Simulation summary

Crystal  Space group  Method  Remark  Alloy formation enthalpy from the P3m1 parent compounds SrInGeH and SrInSnH [meV/atom]
rhombohedral SnIn3Sr3Ge2H3  R3  HSE06  doubtful: it includes the strain energy of another functional's geometry  2.315